Simulation summary

SiC (P6$_3$mc), 4H phase, stretched in the [10-10] direction, transverse and shear stresses relaxed / RPBE / true tensile stress at 1% strain: 4.46 GPa / true tensile stress at 2.5% strain: 10.9 GPa / true tensile stress at 5% strain: 20.9 GPa / true tensile stress at 7.5% strain: 29.7 GPa / true tensile stress at 10% strain: 37.2 GPa / true tensile stress at 12.5% strain: 43.0 GPa
thermal ALD of PtSi on Si-terminated PtSi(011) (b < a < c setting) using PtCl2(CO)2 followed by SiH2I2, doses: 10 Pa for 2 s then 100 Pa for 10 s, with 5 s purges / a mean-field microkinetic model on r2SCAN+rVV10//rev-vdW-DF2 (worse than guessing on published processes) (remark: this model missed its lab check; growth from the precursor alone may be false; the model has no sink for the precursor's carbon, so any that stays limits growth; some by-products' volatility is assumed; saturation is unsure, as dense layers rebuild the surface; self-limited growth, off the film's composition) / net Pt GPC at 400 °C: 0.16 atoms/nm² / net Si GPC at 400 °C: 0.083 atoms/nm²
cyclo[C(CCH)CCHCHCH](ads) on NiSi(111), Ni/Si-terminated / r2SCAN+rVV10//rev-vdW-DF2 (remark: the same calculation in rev-vdW-DF2 missed its lab check) / formation energy relative to CH$_4$(g) and H$_2$(g): 8.64 eV
pristine TiN(100), WCl5 adsorbed on a full inhibitor layer of acetic acid (bound by AcOH → C2H3O2* + ½ H2; 5.6 per nm²), A = 1.78 nm² per cell / rev-vdW-DF2//r2SCAN+rVV10 (remark: not checked against measurements; the adsorbed precursor is ionized, so this holds only at about one per cell) / molecular ΔE$_{ads}$ (negative for binding): -1.09 eV
alpha-quartz SiO2 (P3221), Ga on Si's site next to N on O's site, charge 0, C1 symmetry, atom: the defect's N, with 1 Si and 1 Ga as neighbours / r2SCAN meta-GGA / Si-N-Ga angle: 145 degrees
polar orthorhombic (Pca21) ZrO$_2$ with Ba on 3.12% of the cation sites and compensating vacancies on 1.56% of the O sites, lattice-matched to the polar phase's (111) plane under +2% biaxial strain, own minimum-energy orientation, cation disorder from a single Zr$_{31}$BaO$_{63}$ SQS / r2SCAN+rVV10 / average Bader charge of Ba: 1.54 e / average Bader charge of Zr: 2.69 e / average Bader charge of O: -1.35 e
HBr adsorbed on Mo(321) / rev-vdW-DF2 / minimum adsorbate–surface Br–Mo distance: 2.74 Å / intramolecular Br–H bond length of the adsorbed species: 1.50 Å
gas-phase reaction BiH3 → BiH2 + H / a collision-limit estimate on CCSD(T)//PBE0-D3(BJ) (remark: not checked against measurements) / upper-bound log10 k(p→∞) at 200 °C, with k in s⁻¹: -10.5 / upper-bound log10 k(p→∞) at 300 °C, with k in s⁻¹: -5.7 / upper-bound log10 k(p→∞) at 400 °C, with k in s⁻¹: -2.4